DFT results

Calculations on ErYAl (Pnma) with DFT (r2SCAN) yield a formation energy of -0.3 eV per atom.